Calculated properties

Calculations on HfZrCu2Sn4 (space group P4mm, No. 99) with PBEsol yield a ΔHf of -0.35 eV per atom.
Calculations on VSeS (space group P3m1, No. 156) (3 + 3 superlattice) with MS1 yield a net magnetic moment μ of 0.34 μ_B/atom.
Calculations on a free-standing 2D crystal of Ag2BrI (two layers, parallel, I over a hollow) with SCAN (remark: doubtful) yield an ionization energy of 6.33 eV.
With r2SCAN-L, we obtain for WIr2Pt2 (space group P4/m, No. 83) (1 + 1 superlattice) a density of electronic states g(E) within roughly 0.4 eV on either side of the Fermi level of 0.995 states/eV per atom.
With MS2, we obtain for NbIrSi (space group F-43m, No. 216) (remark: doubtful: it includes the strain energy of another functional's geometry) a ΔHf of -0.62 eV per atom.
Calculations on a free-standing 2D crystal of BSe (two layers, turned 180°, Se over Se) with r2SCAN+rVV10 yield a calculated minimum direct band gap of 3.344 eV.
Calculations on ZrMnZn3Hg (space group R3m) with SevenNet-l3i5 (machine-learned potential) yield a K0 of 88 GPa.
Calculations on Sc2Te3 (space group I41md, No. 109) with SevenNet-0 (machine-learned potential) yield an isotropic shear modulus μ (Hill approximation) of 4.37 GPa, an E_VRH of 11.50 GPa, a C11 of 25.32 GPa, a C12 of 6.08 GPa, a C13 of 4.45 GPa and a C33 of 15.40 GPa.